According to TASK, an O vacancy with added NH near the interface of amorphous La2O3 on amorphous SiO2 (0.5 Å into the amorphous La2O3 from interface 1) (remark: one site in one model; the glass itself may hold the carrier; the passivant doesn't stay bonded at the defect; an unsure charge correction; its depth differs with its charge; the same calculation in HSE06 missed its lab check) has a transition level above valence band of amorphous La2O3 (+3/0) of 0.89 eV.

According to a mean-field microkinetic model on r2SCAN+rVV10//rev-vdW-DF2 (worse than guessing on published processes), Ru(10-11) substrate under thermal ALD of Ru (Ru(chd)(CO)3 dose, then O3, then H2) (doses: 10 Pa for 2 s then 100 Pa for 10 s then 100 Pa for 10 s, with 5 s purges, chd: 1,3-cyclohexadiene) (remark: this model missed its lab check; the precursor already loosens a ligand as it lands; the model has no sink for the precursor's carbon, so any that stays limits growth; saturation is unsure, as dense layers rebuild the surface; self-limited growth) has a net Ru growth per cycle (100 °C) of 3.8 atoms/nm².

At the r²SCAN level, a Pb dopant on a Cd site in Cd1 Te1 (charge state +2) shows a Bader charge of Te (mean over 4 atoms 2.9 Å from the defect's centre) of -0.48 e and a Bader charge of Cd (mean over 11 atoms 4.7 Å from the defect's centre) of 0.59 e.

According to HSE06, O vacancy with added H near the amorphous HfO2/amorphous SiO2 interface (model 2) (0.3 Å from interface 1 on the amorphous HfO2 side) (remark: one site in one model; not checked against measurements) has a binding energy (positive if bound) relative to a free H atom (charge +1 before and after) of 3.98 eV, a binding energy (positive if bound) relative to a free H atom (charge 0 before and after) of 1.70 eV and a binding energy (positive if bound) relative to a free H atom (Fermi level at the CBM of amorphous HfO2) of 3.43 eV.

According to rev-vdW-DF2//r2SCAN+rVV10, the etch step *GaBr2 + Br2(g) → *GaBr2-Br + Br (on 1 As), where Br is shared with In (Br2 splitting its Br-Br bond; once the site has reacted with 2 Br2) on pristine In0.5Ga0.5As(110) surface (1.46 nm² slab cell) (remark: not checked against measurements; the alloy is an ordered stand-in; the reference surface relaxed to a lower form) has an adsorption energy before reaction (negative if bound) of -0.37 eV and a reaction energy (from the separated reactants to the product) of -2.11 eV.

At the rev-vdW-DF2 level, solid Pt(C8H8F6NO2)2 (C8H8F6NO2 has SMILES COCCN=C(C=C([O-])C(F)(F)F)C(F)(F)F) (molecular crystal, space group P-1, 2 formula units per primitive cell, hypothetical packing copied from the Pd analogue, an ordered model of a disordered crystal) shows a lowest optical phonon wavenumber at Γ of 17 cm-1.

At the LAK on r2SCAN geometries level, an O atom (bonded to 2 Ga and 1 Zn; to 2 Ga without the defect; 2.87 Å from the defect) at an O vacancy with one H 4.8 Å away (charge -1; as H on metal; the missing O was bonded to 1 In and 2 Zn; the metals nearest to the vacant site are In at 1.4 Å, Zn at 2.0 Å, Zn at 2.5 Å, Zn at 3.1 Å and Zn at 3.3 Å) in amorphous In-Ga-Zn-O (In:Ga:Zn = 1:1:2) (remark: such values missed their lab check; a learned potential made the glass; metals trap two of the electrons, and in HSE06 such forms are almost never as stable as charge +1) shows a quadrupole coupling C_Q of ¹⁷O of 4.76 MHz.

According to PBEsol with a finer k-mesh on r2SCAN+rVV10 geometries, a zero-bias MIM junction of FE ZrO2(001) (Pca2_1) with Re(0001) on both sides (8 cation monolayers, misfit taken up by straining the hcp Re, atomically abrupt interfaces, no domain walls, polarization referred to the cubic fluorite structure) (remark: the same calculation in r2SCAN+rVV10 missed its lab check; the electrode is strained by up to 6.0%; includes any change in the interface's bonding) has a change in the electron barrier on polarization switching (pointing away from the electrode minus toward it) of -0.83 eV.